First-principles data

| Crystal | System | Functional | Remark | Polarization P from ionic displacements and formal charges [μC/cm2] |
|---|---|---|---|---|
| anatase-type TiO2 doped with 1 Ti-site Dy and 1 O-site F per 8 formula units | lowest in energy of the configurations sampled, Cm structure relaxed to zero stress, undistorted anatase axes a ≤ b | DFT-PBEsol | not checked against measurements; the anatase cell is probably only metastable; the cell is polar, so this may be a frozen ferroelectric's response; includes local shifts around the defects | 5.2 |
| rutile TiO2 supercell (8 formula units) with 1 Zr substituting for Ti | pseudomorphic (110) film on MoO2, Cm symmetry, referred to the ideal rutile axes with a ≤ b | r2SCAN+rVV10 | not checked against measurements; for one orientation of the dopants; the cell is polar, so this may be a frozen ferroelectric's response; undoped rutile TiO2 comes out much too soft; includes local shifts around the defects | 5.3 |
| periodic (001) heterostructure of rutile-structured TiO2 and HfO2 | 3/3 cation-plane stacking, zero stress, Pm symmetry, ideal rutile axes a ≤ b | DFT-PBEsol | not checked against measurements; functionals give different space groups; the cell is polar, so this may be a frozen ferroelectric's response; undoped rutile TiO2 comes out much too soft | 10.0 |
| rutile TiO2 supercell (8 formula units) with 2 Te substituting for Ti | single quasirandom supercell with Cm symmetry at zero stress, a ≤ b along the ideal rutile axes | r2SCAN+rVV10 | not checked against measurements; the cell is polar, so this may be a frozen ferroelectric's response; undoped rutile TiO2 comes out much too soft; includes local shifts around the defects | 23.1 |
| TiO2:Ga (rutile, 2 Ga_Ti + 1 V_O in 16 f.u.) | minimum-energy configuration among those examined, no residual stress, sp. gr. Cm, rutile parent-cell axes (a ≤ b) | DFT (LDA) | not checked against measurements; functionals disagree on how polar it is; the cell is polar, so this may be a frozen ferroelectric's response; undoped rutile TiO2 comes out much too soft; includes local shifts around the defects | 3.7 |
| perovskite BaTiO3 with 7 Zr for Ti in 8 formula units | one quasi-random cell, stress-free, space group P1, pseudocubic axes a ≤ b ≤ c | r2SCAN+rVV10 | not checked against measurements; functionals disagree on whether it's polar; the cell is polar, so this may be a frozen ferroelectric's response; its symmetry isn't settled; includes local shifts around the defects | 3.2 |
| r-TiO2 (rutile phase) | (101) film at +0.5% biaxial strain, space group P21/c, the ideal rutile cell's axes | DFT (LDA) | not checked against measurements; undoped rutile TiO2 comes out much too soft | 0.0 |
| Ca-substituted Ruddlesden-Popper Sr2TiO4 (1 Ca on Sr sites per 4 f.u.) | stress-free, space group Cm, the ideal Ruddlesden-Popper cell's axes a ≤ b | r2SCAN+rVV10 | not checked against measurements; the cell is polar, so this may be a frozen ferroelectric's response; includes local shifts around the defects | 3.6 |
| a (001) superlattice of perovskite SrTiO3 and BaZrO3 | 2 and 2 cation planes in turn, stress-free, space group Pc, pseudocubic axes a ≤ b | DFT-PBEsol | not checked against measurements; the cell is polar, so this may be a frozen ferroelectric's response; omits the quantum motion that keeps real SrTiO3 non-polar | 19.9 |
| rutile-phase TiO2 containing 1 Ga and 1 P in place of Ti atoms per 8 formula units | minimum-energy configuration among those examined, no residual stress, sp. gr. P1, rutile parent-cell axes (a ≤ b) | DFT-PBEsol | not checked against measurements; functionals give different space groups; the cell is polar, so this may be a frozen ferroelectric's response; undoped rutile TiO2 comes out much too soft; includes local shifts around the defects | 16.0 |
| TiO2:Mg (rutile, 1 Mg_Ti + 1 V_O in 8 f.u.) | (001) film, biaxial strain ε = +2%, minimum-energy configuration among those sampled, Cm space group, ideal rutile coordinates with a ≤ b | r2SCAN+rVV10 | not checked against measurements; functionals disagree on whether it's polar; the cell is polar, so this may be a frozen ferroelectric's response; undoped rutile TiO2 comes out much too soft; includes local shifts around the defects | 13.0 |
| La-doped, O-deficient anatase TiO2 (2 La_Ti + 1 V_O in 16 f.u.) | lowest-energy config. found, stress σ = 0, s.g. P1, ideal anatase axes a ≤ b | DFT-PBEsol | not checked against measurements; the anatase cell is partly reconstructed; an anion lies between two sites, so this means little; functionals give different space groups; the cell is polar, so this may be a frozen ferroelectric's response; includes local shifts around the defects | 15.3 |